Calculated properties

Calculations on Ba4Bi2O in I4mm with r2SCAN with spin-orbit coupling yield a r2SCAN spin splitting at the valence band maximum of 0.000 meV, a r2SCAN k-linear spin-splitting coefficient at the VBM of 0.02 eV Å, a Rashba character of the spin texture around the valence band maximum in r²SCAN of 0.00 %, a spin splitting at the bottom of the conduction band with the r2SCAN meta-GGA of 0.000 meV and a r²SCAN linear spin-splitting constant α_CBM of 0.02 eV Å.

With r2SCAN with spin-orbit coupling, we obtain for BiAg40Sb7S32 in Cm a r2SCAN spin splitting at the valence band maximum of 39 meV, a spin splitting at the bottom of the conduction band with the r2SCAN meta-GGA of 0.000 meV, a r²SCAN linear spin-splitting constant α_CBM of 0.14 eV Å, a r2SCAN Rashba fraction of the CBM spin texture of 79 % and a fraction of the CBM spin texture along a single axis (r2SCAN) of 89 %.

Calculations on Hg7Cd8OsTe8S8 in P1 with r2SCAN with spin-orbit coupling yield a r2SCAN spin splitting at the valence band maximum of 105 meV, a spin splitting at the bottom of the conduction band with the r2SCAN meta-GGA of 46 meV, a r²SCAN linear spin-splitting constant α_CBM of 0.91 eV Å, a r2SCAN Rashba fraction of the CBM spin texture of 97 % and a fraction of the CBM spin texture along a single axis (r2SCAN) of 63 %.

With r2SCAN with spin-orbit coupling, we obtain for Hg3TeS2 in C2 a r2SCAN spin splitting at the valence band maximum of 139 meV, a r2SCAN k-linear spin-splitting coefficient at the VBM of 1.13 eV Å, a Rashba character of the spin texture around the valence band maximum in r²SCAN of 33 %, a single-axis spin fraction at the valence band edge in r²SCAN of 99 % and an overall single-axis fraction of the VBM spin texture (r2SCAN) of 96 %.

Calculations on ferroelectric lithium tantalate with r2SCAN with spin-orbit coupling yield a r2SCAN spin splitting at the valence band maximum of 2 meV, a spin splitting at the bottom of the conduction band with the r2SCAN meta-GGA of 28 meV, a r²SCAN linear spin-splitting constant α_CBM of 0.31 eV Å, a r2SCAN Rashba fraction of the CBM spin texture of 0.00 % and a valley splitting Δ_v of the valence band edge at the r²SCAN level of 2 meV.

Calculations on Zn2Cd3TeSe4 in Imm2 with r2SCAN with spin-orbit coupling yield a r2SCAN spin splitting at the valence band maximum of 4 meV, a r2SCAN k-linear spin-splitting coefficient at the VBM of 0.41 eV Å, a Rashba character of the spin texture around the valence band maximum in r²SCAN of 61 %, a single-axis spin fraction at the valence band edge in r²SCAN of 99 % and an overall single-axis fraction of the VBM spin texture (r2SCAN) of 98 %.

With r2SCAN with spin-orbit coupling, we obtain for Bi2Si3O9 in P63/m a r2SCAN spin splitting at the valence band maximum of 0.000 meV, a r2SCAN k-linear spin-splitting coefficient at the VBM of 0.00 eV Å, a Rashba character of the spin texture around the valence band maximum in r²SCAN of 0.00 %, a spin splitting at the bottom of the conduction band with the r2SCAN meta-GGA of 0.000 meV and a r²SCAN linear spin-splitting constant α_CBM of 0.00 eV Å.

With r2SCAN with spin-orbit coupling, we obtain for In6WO12 in R-3 a r2SCAN spin splitting at the valence band maximum of 0.000 meV, a r2SCAN k-linear spin-splitting coefficient at the VBM of 0.00 eV Å, a Rashba character of the spin texture around the valence band maximum in r²SCAN of 0.00 %, a spin splitting at the bottom of the conduction band with the r2SCAN meta-GGA of 0.000 meV and a r²SCAN linear spin-splitting constant α_CBM of 0.00 eV Å.

Calculations on Cd4ZnTe5 in R3m with r2SCAN with spin-orbit coupling yield a r2SCAN spin splitting at the valence band maximum of 0.000 meV, a r2SCAN k-linear spin-splitting coefficient at the VBM of 0.03 eV Å, a Rashba character of the spin texture around the valence band maximum in r²SCAN of 0.00 %, a spin splitting at the bottom of the conduction band with the r2SCAN meta-GGA of 0.000 meV and a r²SCAN linear spin-splitting constant α_CBM of 0.13 eV Å.

Calculations on lithium niobite in P63/mmc with r2SCAN with spin-orbit coupling yield a r2SCAN spin splitting at the valence band maximum of 0.000 meV, a r2SCAN k-linear spin-splitting coefficient at the VBM of 0.00 eV Å, a Rashba character of the spin texture around the valence band maximum in r²SCAN of 0.00 %, a spin splitting at the bottom of the conduction band with the r2SCAN meta-GGA of 0.000 meV and a r²SCAN linear spin-splitting constant α_CBM of 0.00 eV Å.